Calculated properties

When Rb3CuO3 (space group P21/c) is calculated with r2SCAN+U, the atomic volume is 19.2 Å³/atom.
We ran r2SCAN+rVV10 on K6MnZrTiO4F8 (space group C2/m) and found that its compression modulus is 73 GPa.
When K6NaMg7H8F13 (space group Cm) is calculated with r²SCAN, the calculated band-gap energy is 4.39 eV.
When ordered In0.125Ga0.875N (space group Cm) is calculated with HSE06 with spin-orbit coupling, on the junction's k-mesh, the calculated band gap of the junction material with spin-orbit coupling is 2.69 eV.